Simulation summary

* lithium cadmium indium sulfide (LiCd2InS4) (space group Cm): HSE06 hybrid DFT calculated least direct gap 2.36 eV, calculated band gap with spin-orbit coupling 2.35 eV, density 4.06 g/cm³, energy above competing phases 22 meV/atom